[rigid-ion Morse (force field)] beta-cristobalite SiO2 (space group Fd-3m, cubic): total energy with respect to the P41212 structure = 15.90 meV per atom
[RPA@r2SCAN] TeSe2 (space group P-3m1, trigonal): total energy with respect to the P41212 structure = -79.05 meV per atom